First-principles data

Task: estimate the r²SCAN result for CeNi3In6 (space group Pmmn).
Answer: theoretical band gap 0.00 eV

Task: estimate the r²SCAN result for BaAu5In (space group I-4m2).
Answer: bulk elastic modulus 89 GPa

Q: What does r²SCAN give for Ca2Mg5Si8O22F2 (space group C2/m)?
A: The mean Bader effective charge QB of Ca is 1.64 e, the mean Bader effective charge QB of Mg is 1.77 e, the mean Bader effective charge QB of Si is 3.33 e, the mean Bader effective charge QB of O is -1.68 e and the mean Bader effective charge QB of F is -0.91 e.

Task: estimate the r²SCAN result for Cr2NiPd8 (space group C2/m).
Answer: nearest-neighbour Cr–Pd distance 2.66 Å and nearest-neighbour Ni–Pd distance 2.66 Å

Q: What does r²SCAN give for C3Ta2V2 (space group C2/m)?
A: The imaginary part of the interband dielectric function at 3 eV is 16 and the imaginary part of the interband dielectric function at 5 eV is 11.

Task: estimate the r²SCAN result for C7MoSc12 (space group R-3).
Answer: imaginary part of the interband dielectric function at 0.5 eV 40, imaginary part of the interband dielectric function at 0.75 eV 26, imaginary part of the interband dielectric function at 1 eV 18, imaginary part of the interband dielectric function at 1.25 eV 15, imaginary part of the interband dielectric function at 1.5 eV 18 and imaginary part of the interband dielectric function at 2 eV 12

Task: estimate the r²SCAN result for CCrY2Zn (space group P4/mmm).
Answer: unscreened Drude plasma frequency ħω_p 2.92 eV, minimum principal-axis bare plasma energy ħω_p,min 2.70 eV, lowest plasmon energy 14.21 eV, opaque-surface solar absorptance α_sol 53 %, light transmittance τv of a 10 nm layer 27 % and spectral width of the hyperbolic regime 0.00 eV

Q: What does r²SCAN+rVV10 give for AuBa2P3 (space group Fmmm)?
A: The Fermi-level DOS including spin-orbit effects is 0.34 per eV per atom.

Task: estimate the r²SCAN result for Ba4CaMg5 (space group P4/mmm).
Answer: electric field gradient (EFG) Vzz at calcium nuclei 1.38 ×10²¹ V/m², EFG asymmetry (Ca) 0.00, Ca quadrupolar coupling magnitude 1.36 MHz and position of the highest-frequency peak in the calcium NQR spectrum 0.291 MHz

Task: estimate the r²SCAN result for La5Ni2Cu5 (space group C2/m).
Answer: La-5d N(EF) per eV per La atom 1.08, La-4f N(EF) per eV per La atom 0.10, Ni-3d N(EF) per eV per Ni atom 0.38 and Cu-3d N(EF) per eV per Cu atom 0.088

Task: estimate the r²SCAN result for Mg3MnRh4 (space group Pmmm).
Answer: largest spin magnetic moment in an atom-centered sphere 3.75 μ_B

Task: estimate the r²SCAN+U result for BaCoO5Sb (space group C2/c).
Answer: Co quadrupolar coupling magnitude 153 MHz, position of the highest-frequency peak in the cobalt NQR spectrum 31.5 MHz, electric field gradient (EFG) Vzz at antimony nuclei 7.00 ×10²¹ V/m², EFG asymmetry (Sb) 0.45, Sb quadrupolar coupling magnitude 91.9 MHz and position of the highest-frequency peak in the antimony NQR spectrum 26.6 MHz

Task: estimate the r²SCAN result for Bi2O8PmPu (space group C2/m).
Answer: hole effective mass along a direction 18° from [10−1] 0.92 m_0, hole effective mass along a direction 14° from [101] 1.6 m_0 and m*h,b 4.7 m_0

Task: estimate the r²SCAN+U result for CoMnO6Te (space group P4_2nm).
Answer: B/G 2.00, compressional wave velocity 7.52 km s⁻¹, sound velocity vT (shear mode) 4.12 km s⁻¹, average sound velocity 4.59 km s⁻¹, TD 626 K and glass limit of κ_lat 1.8 W/mK

Q: What does r²SCAN give for AlFe8Nb2Ta (space group P3m1)?
A: The nearest-neighbour Fe–Fe distance is 2.38 Å, the nearest-neighbour Nb–Fe distance is 2.78 Å, the nearest-neighbour Fe–Al distance is 2.80 Å and the nearest-neighbour Ta–Fe distance is 2.80 Å.

Q: What does r²SCAN give for AgGeIrO6 (space group C2/c)?
A: The Ag 4d electron count per atom (filled states) is 9.4, the silver 4d band centre (filled states only, Fermi level at zero) is -2.96 eV, the Ge 4s electron count per atom (filled states) is 0.6, the germanium 4s band centre (filled states only, Fermi level at zero) is -8.01 eV, the Ge 4p electron count per atom (filled states) is 0.9 and the germanium 4p band centre (filled states only, Fermi level at zero) is -5.58 eV.

Q: What does r²SCAN give for CaF15Sb3 (space group P2_12_12_1)?
A: The Sb 5s electron count per atom (filled states) is 0.9, the Sb 5s-band center vs. VBM (occupied states) is -6.00 eV, the Sb 5p electron count per atom (filled states) is 0.9, the Sb 5p-band center vs. VBM (occupied states) is -4.06 eV, the F 2p electron count per atom (filled states) is 5.6 and the F 2p-band center vs. VBM (occupied states) is -2.73 eV.

Task: estimate the r²SCAN+rVV10 shifted to the HSE06 gap result for K2SmHoTe4 (space group P2/m).
Answer: zero-frequency electronic refractive index 2.51, ion-clamped dielectric constant 6.30, refractive index at 589 nm 2.83, birefringence Δn at long wavelengths 0.182, double refraction for 589 nm light 0.338 and E_onset (direct absorption, α = 1/μm) 2.75 eV

Q: What does r²SCAN+U give for AgCa2CoF8 (space group Cmmm)?
A: The Ag-4d N(EF) per eV per Ag atom is 0.40, the Ca-3d N(EF) per eV per Ca atom is 0.004, the Co-3d N(EF) per eV per Co atom is 0.91 and the F-2p N(EF) per eV per F atom is 0.039.

Task: estimate the r²SCAN result for YMg2Sn3 (space group Cmmm).
Answer: stiffness matrix element C11 73.3 GPa, stiffness matrix element C12 51.7 GPa, stiffness matrix element C13 42.9 GPa, stiffness matrix element C22 71.6 GPa, stiffness matrix element C23 40.8 GPa and stiffness matrix element C33 102 GPa

Q: What does r²SCAN give for BRu6Ta2 (space group Fm-3m)?
A: The reflection dip wavelength λ_dip is 700 nm and the reflectivity at the bottom of the spectral dip is 50 %.

Q: What does r²SCAN with spin–orbit coupling give for C18H17NO (space group P-1)?
A: The valence-band spin splitting is 0.00 meV, the valence-band spin-splitting constant is 0.00 eV Å, the conduction band spin-splitting energy is 0.00 meV and the coefficient α of the linear-in-k spin splitting in the conduction band is 0.00 eV Å.

Task: estimate the r²SCAN result for BaCd4Eu (space group P6/mmm).
Answer: Eu quadrupolar coupling magnitude 202 MHz, position of the highest-frequency peak in the europium NQR spectrum 60.6 MHz, electric field gradient (EFG) Vzz at cadmium nuclei 12.4 ×10²¹ V/m² and EFG asymmetry (Cd) 0.05

Q: What does r²SCAN give for Ca6FGe2N (space group Fm-3m)?
A: The theoretical min. direct gap is 0.44 eV.

Task: estimate the r²SCAN result for CaIn3Rh2 (space group Cmcm).
Answer: imaginary part of the interband dielectric function at 3 eV 9.0 and imaginary part of the interband dielectric function at 5 eV 7.0

Task: estimate the r²SCAN result for Pt4Rh (space group I4/m).
Answer: modulus of the Rh atomic spin moment with SO coupling 0.84 μ_B, modulus of the Pt atomic spin moment with SO coupling 0.27 μ_B and total ms (with SOC) 1.85 μB per formula unit

Task: estimate the r²SCAN result for O5RhSr2Zn (space group Cmc2_1).
Answer: electron density-of-states effective mass 6.5 m_0, conduction band effective density of states Nc at room temperature 4.1e+20 per cm³, energy distance to the next-lowest conduction band with the same spin orientation 0.00 eV, exchange splitting between the conduction band minima of the two spin channels 1.15 eV, hole effective mass mh* 3.2 m_0 and effective hole mass for density of states calculations 2.2 m_0

Q: What does r²SCAN+rVV10 give for BiInSn2 (space group I4/mmm)?
A: The imaginary part of the interband dielectric function at 0.5 eV is 107, the imaginary part of the interband dielectric function at 0.75 eV is 105, the imaginary part of the interband dielectric function at 1 eV is 56, the imaginary part of the interband dielectric function at 1.25 eV is 30, the imaginary part of the interband dielectric function at 1.5 eV is 23 and the imaginary part of the interband dielectric function at 2 eV is 12.

Task: estimate the r²SCAN result for Tb3Zn11 (space group Immm).
Answer: bulk elastic modulus 85 GPa

Q: What does r²SCAN give for La2Ag3Ga (space group Imm2)?
A: The lightness in the CIE L*a*b* color space is 80, the color coordinate a* is -3, the b* coordinate in CIELAB colour space is 8 and the CIELAB chroma C* is 9.

Q: What does r²SCAN give for Fe3SiZr2 (space group P6_3/mmc)?
A: The density of states at the Fermi level is 0.43 per eV per atom.

Task: estimate the HSE result for C38H22Br2N2O6Zn (space group P-1).
Answer: theoretical min. direct gap 2.27 eV and theoretical band gap including spin-orbit coupling 2.25 eV